First-principles data

Q: What does r2SCAN give for anatase TiO₂ [I4₁/amd, no. 141]?
A: The formation energy from the elements is -3.34 eV/atom.
As measured, TiO2 (I41/amd) has a formation enthalpy of -3.246 eV/atom (anatase, 298 K).

Task: estimate the r2SCAN result for Bi₂O₂S [Pnnm, no. 58].
Answer: density ρ 8.87 g cm⁻³, formation energy ΔE_cp relative to the most competing phases -29 meV per atom and crystal binding energy relative to isolated atoms 3.68 eV/atom

Q: What does r2SCAN give for Dy₃Fe₂Si₃ [Cmcm, no. 63]?
A: The bulk elastic modulus is 93 GPa.

Q: What does r2SCAN give for the (102) surface plane of CeCr₂Si₂C [P4/mmm, no. 123]?
A: The γ_surf is 1.67 J m⁻².